Calculated properties

aqueous [Te(PO4)(OH)5]²⁻, octahedral, singlet, ligand bound by 1 phosphoryl O; ligand, in any protonation state: phosphate by ωB97M-V/SMD//B3LYP-D4 with 12 explicit outer waters -> total IAO charge on the outer water molecules -0.46 e
amorphous indium-gallium oxide (1:2 In:Ga), O atom (bonded to 1 In and 2 Ga; 2.81 Å from the defect) at an O vacancy (charge +2; the missing O was bonded to 2 In and 1 Ga; nearest metals In at 2.2 Å, In at 2.3 Å, Ga at 2.8 Å, Ga at 3.3 Å and Ga at 3.5 Å) by HSE06 on r²SCAN geometries (remark: such values missed their lab check; a learned potential made the glass; includes a lasting rearrangement of the glass) -> C_Q(¹⁷O) 6.09 MHz
Si (Fd-3m) doped with 0.781 at.% substitutional Se (3.9×10²⁰ cm⁻³), periodic charge-neutral doping, pristine r2SCAN lattice constants, SOC not included by TASK on r²SCAN geometries (remark: not checked against measurements; its carriers are neither clearly free nor bound; the conduction band edge is ill-defined) -> shift of the lowest split CBM level upon doping -0.229 eV, unfolded spectral weight of the lowest component of the split conduction band minimum 45 %, energy of the second-lowest split conduction-band-edge level in the doped crystal relative to the undoped edge 0.033 eV, spectral weight of the first excited sublevel of the split conduction band minimum (CBM) 30 %, doping-induced shift of the third-lowest CBM sublevel 0.209 eV, spectral weight of the third-lowest level into which the conduction band edge splits 23 %
V_O with added S near the a-HfO2/a-InGaZnO4 interface, z = 5.7 Å into amorphous HfO2, with z = 0 at interface 1 by r2SCAN (remark: one site in one model; a metastable level in HSE06; the passivant doesn't stay bonded at the defect; includes a wider rearrangement of the stack; its depth differs with its charge; the same calculation in HSE06 missed its lab check) -> +5/+4 CTL referenced to the VBM of amorphous InGaZnO4 1.44 eV
rock-salt lead(II) sulfide, P_{Pb} by HSE06 -> P–S nearest-neighbour bond length for charge +1 2.14 Å, phosphorus displacement from the lattice site in the +1 charge state 0.57 Å
bare Mo(110) slab, C atom (in C14H20HfO; bonded to H, 2 C and Hf, and to Mo of the surface) of reacted Hf(MeCp)2Me(OMe) (rearranged), θ = 0.65 nm⁻² by PBEsol ΔSCF on r²SCAN+rVV10 geometries (remark: not checked against measurements; other products may be lower) -> core-level C 1s binding-energy shift (relative to C bonded to H, 2 C and Hf in gaseous Hf(MeCp)2Me(OMe), a mean over 4 such atoms, after adding the adsorbate-free surface's work function) -0.57 eV
interstitial P beneath the TiN(100) surface, P in its lowest-energy position at 2.15–4.3 Å depth, 1.4 atoms nm⁻² by r²SCAN+rVV10 on rescaled rev-vdW-DF2 geometries (remark: the same calculation in rev-vdW-DF2 missed its lab check on pure metals; metastable, as a structure with a displaced host atom lies over 1 eV lower) -> formation energy of absorbed P from gas-phase PH3 with 3/2 H2(g) as by-product (negative means exothermic) 9.04 eV, ΔE relative to on-surface P 9.27 eV
gaseous P(NMe2)3, name: tris(dimethylamino)phosphine by binary-encounter-Bethe (BEB) theory on G0W0 levels//ωB97X-D3(BJ) (remark: this method missed its lab check) -> peak electron-impact TICS 30.0 Å²
monoclinic HfO2 (P21/c), N on O's site next to Y on Hf's site, charge +3, spin 1/2, on the O site with 3 Hf at a mean 2.08 Å, about C1 symmetry, nucleus: Y with 6 O at 2.11 to 2.30 Å and 1 N at 2.95 Å, part of the defect, 2.95 Å from the atom with the most spin by r²SCAN on HSE06 geometries -> site spin magnetisation (Voronoi-cell integration) -0.001 electrons
alpha-quartz SiO2 (P3221), Hf on Si's site next to interstitial F, net spin 0 μB at charge +1 and 1 μB at charge 0, in a metastable form at charge +1 by r2SCAN (remark: the same atoms are lower as another defect; one charge would lose its carrier to a band; this method missed its lab check) -> E(+/0) - E_VBM -0.65 eV, E_CBM - E(+/0) 7.26 eV
an SnS-type monolayer of SiGeSeTe (Si and Te above, Ge and Se below), relaxed from a polar start by PBEsol (remark: not checked against measurements; another form is lower than the polar one) -> cation effective charge over the full polar displacement 7.1 e
added Ru atom in a-La2Hf2O7, defect charge -1, EF at mid-gap, mean over cells (lowest-energy site in each) by r2SCAN (remark: not checked against measurements; a learned potential made the glass) -> E_sol vs. bulk Ru 4.11 eV, E_sol vs. isolated Ru atom -2.17 eV
reaction HfH(NH2)CpCl* → HfH(NH2)(Cp)* + Cl* on Hf/N-terminated HfN(100) by rev-vdW-DF2 (remark: this method missed its lab check) -> forward activation barrier from the adsorbed reactant 0.38 eV
hydroxylated α-Al2O3(0001) surface with 15.3 bridging OH groups per nm², C atom (in C10H14IrO4; bonded to O and 2 C; C-O 1.25 Å, C-C 1.42 to 1.52 Å; one of 2 alike) of the adsorbed product of the step O-H* + Ir(acac)3 → O-Ir(acac)2* + Hacac, θ = 0.73 nm⁻² by r²SCAN on r²SCAN+rVV10 geometries (remark: the product may have lower forms) -> Q_Bader of C (ground state) 0.90 e, net Bader charge of the core-ionized carbon atom, core-hole charge included -0.30 e, Bader electron gain ΔN of the adsorbate in response to core ionization (overestimates the transferred charge) 0.19, difference between the highest and lowest initial-state C 1s shifts of like atoms 0.15 eV
AlN(10-10), with one F on each top Al and one H on each top N, etch step *NH + HI(g) → I (on 1 Al) + *NH-H (HI splitting its H-I bond), 0.93 nm² cell by rev-vdW-DF2//r²SCAN+rVV10 (remark: not checked against measurements) -> reactant adsorption energy (negative if bound) -0.38 eV, ΔE (separated reactants → product) 1.87 eV
reaction Ir(MeCp)* + H* → Ir* + MeCpH* on Ir(100), MeCpH: 1-methylcyclopentadiene by RPBE//rev-vdW-DF2 (remark: this method puts whole depositions too far uphill) -> ΔE of reaction with adsorbates at infinite separation 1.24 eV